1. O-atom loss on electron ionization of gaseous S(O)H₂ (products: H₂S⁺ + O + 2 e⁻): ωB97M-V//ωB97X-D3(BJ) (remark: not checked against measurements) thermochemical threshold energy at 0 K 13.12 eV
2. CH adsorbed on the (010) surface of NiSi with mixed Ni/Si termination (lattice parameters b < a < c): rev-vdW-DF2 net Bader charge on the adsorbate -1.55 e, work function change on adsorption (one adsorbate per 1.16 nm²) -0.12 eV, highest harmonic wavenumber of the adsorbate 2988 cm-1
3. amorphous In-Ga-Zn oxide (In:Ga:Zn = 4:1:1), O atom (bonded to 4 In; 3.70 Å from the defect) at interstitial H (charge +1; as a hydroxyl; nearest metals Zn at 2.4 Å, In at 2.5 Å, In at 2.6 Å, In at 2.7 Å and In at 2.7 Å): LAK on r2SCAN geometries (remark: such values missed their lab check; a learned potential made the glass) quadrupole coupling C_Q of ¹⁷O 1.83 MHz
4. SiBrI₂(a) → SiI₂(a) + Br(a) on the Si-terminated (111) face of TiSi₂, Strukturbericht C54: RPBE//rev-vdW-DF2 activation barrier from the adsorbed reactant 0.11 eV
5. clean Cu(100) surface, N atom (bonded to 2 C, and to Cu of the surface) of intact adsorbed pyridine, coverage 0.99 per nm²: r2SCAN ΔSCF on r2SCAN+rVV10 geometries (remark: its lab check passed, but had no case like this) core-level N 1s binding energy (from the Fermi level, calibrated to one measured line) 398.03 eV
6. clean Ru(0001) surface, reaction [I]* + Hf(NMe2)4 → NMe2* + [I]Hf(NMe2)3* (Hf(NMe2)4 = tetrakis(dimethylamido)hafnium) at a full inhibitor layer of iodoethane (bound by EtI → C2H4* + I* + ½ H2; 2.5 per nm²), less one molecule per cell,, 1.57 nm² cell: r2SCAN+rVV10 (remark: not checked against measurements) transition-state energy (relative to the separated reactants) -0.58 eV, activation barrier (from the adsorbed state) 0.70 eV, reaction energy (from the separated reactants to the adsorbed products) -0.99 eV, reaction energy (from the separated reactants to the separated products) 0.93 eV
7. CH₃CF₂⁺ + CF₃⁻ channel in the electron-impact ion-pair dissociation of gas-phase CF₃CF₂CH₃, parent molecule: 1,1,1,2,2-pentafluoropropane: r2SCAN-D4//ωB97X-D3(BJ) (remark: not checked against measurements) thermochemical threshold energy at 0 K 10.01 eV
8. amorphous La₂Si₂O₇ network, reaction Si-O + H2O → Si-OH + H-O of one molecule with one Si-O bond, at one 1.59 Å bond picked as typical, with the attacked Si bonded to 4 O, and the leaving O to 1 Si and 2 La at angles of 95° and 119° to the bond: PBE0-D3(BJ) on r2SCAN+rVV10 geometries (remark: a learned potential made the glass; the attacked bond doesn't fully break) calculated gap of the cell at Γ (at the transition state) 6.64 eV, calculated gap of the cell at Γ (in the product) 6.45 eV
9. isolated neutral Li–Cd diatomic system, lowest electronic state found: scalar-relativistic r2SCAN energy of the next electron configuration found above the lowest (1.6 Å apart) 0.28 eV, energy of the next electron configuration found above the lowest (1.8 Å apart) 0.06 eV, energy of the next electron configuration found above the lowest (2 Å apart) 0.17 eV, energy of the next electron configuration found above the lowest (2.2 Å apart) 0.39 eV, energy of the next electron configuration found above the lowest (2.4 Å apart) 0.59 eV, energy of the next electron configuration found above the lowest (2.6 Å apart) 0.77 eV
10. BaAl₂Si₂ (space group Pnma), r2SCAN structure, axes b < a < c: LAK (remark: its Fermi surface is small, so slight doping could change this greatly) product ρλ of resistivity and mean free path (constant mean free path, along a) 470 ×10⁻¹⁶ Ω m², product ρλ of resistivity and mean free path (constant mean free path, along b) 233 ×10⁻¹⁶ Ω m², product ρλ of resistivity and mean free path (constant mean free path, along c) 921 ×10⁻¹⁶ Ω m², product ρλ of resistivity and mean free path (constant mean free path, from the conductivity's mean over directions) 400 ×10⁻¹⁶ Ω m²
11. gas-phase dissociative ionization e⁻ + BHMe2 → BMe2 + H⁺ + 2 e⁻: B2GP-PLYP-D3(BJ)//ωB97X-D3(BJ) (remark: not checked against measurements) thermochemical threshold energy at 0 K 17.92 eV
12. SiF₂ on hydroxylated monoclinic HfO₂(1̄11) with 2.3 terminal and 2.3 bridging OH per nm², coverage 0.76 per nm², intact: rev-vdW-DF2//r2SCAN+rVV10 (remark: not checked against measurements) adsorption energy (negative if bound) -1.78 eV
13. wurtzite Al0.75Sc0.25N with Gd on 16.7% of the cation sites, stress-free, one quasi-random Al28Sc12Gd8N48 cell: r2SCAN meta-GGA (remark: the same calculation in r2SCAN+rVV10 missed its lab check) electromechanical coupling kt² 16.4 %
14. Si(111), with one OH on each top Si atom, etch step (*Si)3Si(OH) + HF(g) → (*Si)3SiF + H2O(g) (HF replacing OH), 1.15 nm² cell: transition-state theory on ωB97M-V//r2SCAN+rVV10 (remark: r2SCAN+rVV10 missed its lab check on barriers) log10 of the rate of crossing the barrier in s⁻¹ (from the gas at 1 Torr, per free site, 250 °C) 0.3, log10 of the rate of crossing the barrier in s⁻¹ (from the gas at 1 Torr, per free site, 600 °C) 0.9, log10 of the rate constant of crossing the barrier in s⁻¹ (from the adsorbed state, 25 °C) -1.1, log10 of the rate constant of crossing the barrier in s⁻¹ (from the adsorbed state, 250 °C) 4.7, log10 of the rate constant of crossing the barrier in s⁻¹ (from the adsorbed state, 600 °C) 7.7
15. free-standing monolayer 1H-WS2 with two S vacancies, one in each face and as close as they can be, in a periodic sheet of 79 atoms: r2SCAN+rVV10 highest filled level relative to the vacuum -5.91 eV, lowest empty level relative to the vacuum -4.51 eV
16. clean W(110) surface, surface W atom (bonded to 10 W, and to Cl and Si of the adsorbate; 0.1 Å above the adsorbate-free surface's top heavy atom; one of 5 alike) beside reacted Si2Cl6 (split into ClSi (on W), Cl2Si (on W) and 3 × Cl (on W)), coverage 0.88 per nm²: RPBE ΔSCF on r2SCAN+rVV10 geometries (remark: its lab check passed, but had no case like this; other products may be lower) core-level W 4f7/2 binding energy (from the Fermi level, calibrated to one measured line) 31.32 eV, core-level W 4f7/2 binding-energy shift (relative to the substrate's own line) -0.07 eV
17. OH-terminated amorphous SiO₂ (4.1 OH nm⁻²), MoO2Cl2 adsorbed on a full inhibitor layer of methanesulfonic acid (bound by MeSO3H + OH* → CH3SO3* + H2O; 3.4 per nm²), 1.45 nm² cell, gas at 10 Pa: transition-state theory on rev-vdW-DF2//r2SCAN+rVV10 (remark: not checked against measurements; one patch of a glass that a learned potential made; the slab has a lower form; with estimated vibrations) log10 of the equilibrium fractional coverage by the intact molecule, ignoring reactions (400 °C) -10.0
18. Pt₅TlSi (space group P4/mmm), r2SCAN structure: HSE06 + Boltzmann transport with a constant relaxation time (remark: the same calculation in r2SCAN missed its lab check on Hall coefficients for a constant mean free path) ordinary weak-field Hall coefficient at 295 K (negative if electron-like) (field along a) 3.48 ×10⁻¹⁰ m³/C, ordinary weak-field Hall coefficient at 295 K (negative if electron-like) (field along c) 2.08 ×10⁻¹⁰ m³/C, ordinary weak-field Hall coefficient at 295 K (negative if electron-like) (averaged over directions) 3.02 ×10⁻¹⁰ m³/C
19. zirconium (Zr) (space group P6₃/mmc), substitutional silver: r2SCAN meta-GGA (remark: not checked against measurements) solution energy (against bulk Ag) 0.26 eV
20. ligand-exchange equilibrium [TaO(OH)₃(H₂O)₂] + C₃H₇NO₂ ⇌ [TaO(C₃H₇NO₂)(OH)₃(H₂O)] + H₂O in water, ligand, in any protonation state: L-alaninate: r2SCAN-D4/SMD//B3LYP-D4 with no outer waters (remark: not checked against measurements, and ωB97M-V/SMD's mean absolute error on binding constants is 8.1 log units) log10 of the equilibrium constant at 25 °C 4.1
21. gas-phase ion-pair formation e⁻ + SnH2(OMe)2 → SnH(OMe)2⁺ + H⁻ + e⁻: ωB97M-V//ωB97X-D3(BJ) (remark: not checked against measurements) thermochemical threshold energy at 0 K 9.67 eV
22. reaction Al(CH3)2Cl* → Al(CH3)2* + Cl* on Al-terminated θ-CuAl2(001) precovered with 15.7 Al per nm², 1.46 nm² cell: RPBE//rev-vdW-DF2 (remark: the surface itself rearranges) activation barrier from the adsorbed reactant 0.05 eV, reverse activation barrier from the separately adsorbed products 0.19 eV, energy of the transition state relative to the gas-phase reactant -0.27 eV, energy of the transition state less that on the clean surface, both relative to the gas -0.07 eV
23. the reaction Mo(CH2CHCH2)Cp(CO)2* → Mo(cyclo[CCHCHCHCH])(CH2CHCH2)(CO)2* + H* on Mo(111): rev-vdW-DF2 C-H distance in the transition state (breaking bond) 1.50 Å, magnitude of the transition state's imaginary frequency (rigid slab) 992 cm-1, net Bader charge on the adsorbate in the transition state -2.61 e, zero-point correction to the forward barrier -0.19 eV
24. Ti₇Br₁₆ (space group Pnnm): optB88-vdW//rev-vdW-DF2 (remark: not checked against measurements; has imaginary modes; open d shells are described poorly without a U) harmonic enthalpy of formation at 298 K (from solid Ti and Br2 gas at 1 bar) -1.482 eV/atom